Sc6SbTe2 in Pnma; DFT (r2SCAN); theoretical bandgap energy: 0.0 eV